crystal  case  functional  remark  E_des(etch product) [eV]
chlorinated monoclinic HfO2(-111), with 9.2 Cl per nm²  reaction Hf(NMe2)3* + Cl* → Hf vacancy + HfCl(NMe2)3(g) at a top Hf atom (originally bonded to 4 O and 3 Cl), 1.31 nm² cell  r²SCAN+rVV10  not checked against measurements; includes the strain of a crowded layer; may include a rearrangement of the surface  1.42